{"formula": "F/AlN(0001) at θ = 0.75 F per surface Al", "case": "Al atom (bonded to 3 C, and to F of the surface) of intact adsorbed AlMe3, adsorbate coverage of 1.00 per nm²", "xc": "HSE06 ΔSCF on r²SCAN+rVV10 geometries", "remark": "its lab check passed, but had no case like this; the slab has an unscreened polarization field; the slab's own field lowers the top's lines by roughly 0.55 eV against the substrate's; a bond of the surface opens", "core-level Al 2p3/2 binding-energy shift (relative to the substrate's own line) [eV]": 0.77}
{"formula": "fluorinated α-Al2O3(0001), with 15.3 bridging F per nm²", "case": "surface Al atom (bonded to 2 F and 3 O; 1.1 Å below the adsorbate-free surface's top heavy atom) beside reacted CH2 (turned into CH2F (with F from the slab, on Al)), coverage 0.73 per nm²", "xc": "PBEsol ΔSCF on r²SCAN+rVV10 geometries", "remark": "its lab check passed, but had no case like this; other products may be lower", "core-level Al 2p3/2 binding-energy shift (relative to the substrate's own line) [eV]": 0.43}